Compound & Space group & Case & Theory & Remark & Result \\
\hline
BaCaTi2O6 & Fm-3m & - & r²SCAN & doubtful & hole effective mass (harmonic mean over directions) 1.174 m0 \\
MgCdZn2S4 & P3m1 & -1.5% uniaxial strain along [11-20] & PBE+D3(BJ)+U & - & hole effective mass (harmonic mean over directions) 0.608 m0; energy difference ΔE with respect to the unstrained lattice 1.014 meV/atom; σ (uniaxial, tension positive) -1.007 GPa \\
h-boron nitride & - & - & LDA & doubtful & hole effective mass (harmonic mean over directions) 0.878 m0 \\
Cu2GaBS4 & I-4 & - & PBE+D3(BJ) & - & hole effective mass (harmonic mean over directions) 0.869 m0 \\
Cd2InAl3O8 & Cm & +4.5% biaxial strain in the (001) plane & PBE & - & hole effective mass (harmonic mean over directions) 2.078 m0 \\
HfZrS4 & P2/m & -1% biaxial strain in the (100) plane & PBE+D3(BJ) & - & hole effective mass (harmonic mean over directions) 0.616 m0; energy difference ΔE with respect to the unstrained lattice 2.267 meV/atom; average in-plane normal stress (+ tensile, − compressive) -1.699 GPa \\
TiSiC2 & P63mc & -3% biaxial strain in the (0001) plane & PBE & - & hole effective mass (harmonic mean over directions) 0.338 m0; energy difference ΔE with respect to the unstrained lattice 24.53 meV/atom; average in-plane normal stress (+ tensile, − compressive) -11.49 GPa \\
Ta3VSe10 & Amm2 & - & PBE+U & - & hole effective mass (harmonic mean over directions) 0.740 m0 \\
monoclinic gallium sesquisulfide & - & - & PBE & - & hole effective mass (harmonic mean over directions) 0.627 m0 \\
CdSnSi2O6 & C2/c & +1.2% biaxial strain in the (001) plane & TPSS & - & hole effective mass (harmonic mean over directions) 1.413 m0 \\
W3MoS2Se6 & P3m1 & - & GFN1-xTB (tight binding) & - & hole effective mass (harmonic mean over directions) 0.936 m0 \\
Ca2BiTaO6 & I4/m & at 2 GPa & optB88-vdW & - & hole effective mass (harmonic mean over directions) 0.533 m0 \\
HZO & P4/nbm & on the lattice of HfTiO4 & GLLB-SC & - & hole effective mass (harmonic mean over directions) 1.147 m0 \\
YSi2NbO8 & I-4 & +0.75% biaxial strain in the (100) plane & PBEsol & - & hole effective mass (harmonic mean over directions) 1.463 m0; energy difference ΔE with respect to the unstrained lattice 1.040 meV/atom; average in-plane normal stress (+ tensile, − compressive) 2.550 GPa \\
SnGeSi4N8 & Pm & - & PBEsol & doubtful & hole effective mass (harmonic mean over directions) 1.562 m0 \\
Pb2HfTiO6 & P4mm & - & PBEsol & - & hole effective mass (harmonic mean over directions) 0.504 m0 \\
zirconium dioxide & P42/nmc & - & PBE & doubtful & hole effective mass (harmonic mean over directions) 1.477 m0 \\
ZrGeO4 & P321 & at 0.5 GPa & r²SCAN & doubtful & hole effective mass (harmonic mean over directions) 6.335 m0 \\
ScCu3In2O6 & C2/m & - & PBE & doubtful & hole effective mass (harmonic mean over directions) 3.613 m0 \\
Ga6P4SbAs & Pm & -1.2% biaxial strain in the (001) plane & PBEsol & - & hole effective mass (harmonic mean over directions) 0.166 m0; energy difference ΔE with respect to the unstrained lattice 3.662 meV/atom; average in-plane normal stress (+ tensile, − compressive) -2.154 GPa \\
MgCdW2O8 & P2 & - & optB88-vdW & doubtful & hole effective mass (harmonic mean over directions) 2.342 m0 \\
NaLaPI & P4/mmm & - & PBE & doubtful & hole effective mass (harmonic mean over directions) 0.225 m0 \\
GeSi6C7 & I-4m2 & - & PBE & - & hole effective mass (harmonic mean over directions) 0.488 m0 \\
W4S4Se3Te & Pm & - & rev-vdW-DF2 & - & hole effective mass (harmonic mean over directions) 0.884 m0 \\